Computed values

1. ZrMoS4 [P-6m2], Nb substituting for Mo, 25% Nb: PBE+D3(BJ) N(E) within ~0.4 eV of EF 0.297 states/eV per atom
2. In2Ga4P3Sb3 [Pmm2, #25], neutral vacant antimony site (Va_Sb) (site 2 of 2), 24-atom supercell: r²SCAN+D4 N(E) within ~0.4 eV of EF 0.170 states/eV per atom
3. Sc7Cl10 (heptascandium decachloride) [C2/m, #12], oxygen substitutional on chlorine (O_Cl) (site 2 of 5), substitution level 1/20: DFT (PBEsol) N(E) within ~0.4 eV of EF 0.538 states/eV per atom
4. HfTaNbC3 [P3m1, #156], neutral vacant carbon site (Va_C) (next to 3 Hf and 3 Ta), 24-atom supercell: DFT-LDA N(E) within ~0.4 eV of EF 0.316 states/eV per atom
5. ZrBr3 (zirconium tribromide) [P63/mcm, #193], titanium substitutional on zirconium (Ti_Zr), 16.7% Ti-doped: PBE+D3(BJ) (remark: doubtful) N(E) within ~0.4 eV of EF 0.311 states/eV per atom, spin polarization near the Fermi level 32.04 %, total magnetization of the cell 0.792 μ_B, largest local magnetic moment (spin contribution) 0.550 μ_B
6. TiNbAl6 [C2/m, #12], neutral hydrogen in an interstitial position (H_i), 24-atom supercell: DFT (PBE) N(E) within ~0.4 eV of EF 0.260 states/eV per atom
7. shandite-type Ni3Sn2S2: optB88-vdW N(E) within ~0.4 eV of EF 0.485 states/eV per atom
8. TiTaC2 [P4/mmm], Nb substituting for Ti, 1 in 8: DFT (PBEsol) N(E) within ~0.4 eV of EF 0.299 states/eV per atom